Si(100)-(2×1), with one H on each dimer atom, band of the wag of CH2 bonded to C and N (mixed with the umbrella of CH3 bonded to C; 3 modes per cell) at the reacting site after the step Si-H* + Hf(NEtMe)4 → Si-Hf(NEtMe)3* + HNEtMe, 1.2 nm² cell by PBEsol (remark: not checked against measurements; the product may have lower forms) => per-cell infrared absorption intensity for light polarized normal to the surface 3.7 km/mol
amorphous SiO2 with 4.1 OH per nm², band of the Si-O stretch of OH bonded to Si (mixed with the motion of the slab's own bonds; bend of OH bonded to Si; the lower in wavenumber of 2 such; 3 modes per cell) at the reacting site after the step O-H* + HfCl4 → O-HfCl3* + HCl, 1.5 nm² cell by PBEsol (remark: not checked against measurements; one small patch, and a learned potential made the glass; the product may have lower forms; rough, from few k-points) => integrated IR absorption intensity per cell, summed over both in-plane polarisations 680 km/mol